DFT results

formation of Pt(GeH2Cl)Cl(CO)2 from PtCl2(CO)2 and GeH2 via gas-phase insertion / ωB97X-D3(BJ) / Pt···Cl distance for the cleaved bond in the product: 3.82 Å / Mayer bond order between the formerly bonded Pt and Cl atoms in the product: 0.00 / length of the newly formed Pt–Ge bond in the product: 2.42 Å / MBO of the newly formed Pt–Ge bond in the product: 0.77 / length of the newly formed Ge–Cl bond in the product: 2.18 Å / MBO of the newly formed Ge–Cl bond in the product: 0.96